Crystal  Space group  Method  Volume [Å³/atom]
Nb3VGa2C2  P3m1, No. 156  MACE-MPA-0 (machine-learned potential)  14.0
Sn2Pb3HgSe6  C2/m, No. 12  PET-MAD-S 1.6 (machine-learned potential)  27.9
NbW  Cmmm  rMS-RPBEl  16.6
Li2IrI3Br3  P1, No. 1  HSE06+D3(BJ)  26.0